Within DFT-PBEsol, SiO2(101)-supported Sb_4 (α-cristobalite phase, 2.4 –OSiMe3 and 2.4 –OH per nm² of surface) (putative global minimum, unreacted with the surface) (remark: the same calculation in r2SCAN+rVV10 missed its lab check; may include a change of the surface itself; includes a change of depth between the clusters) is found to have a splitting energy into 2-atom + 2-atom adsorbed clusters of 3.43 eV.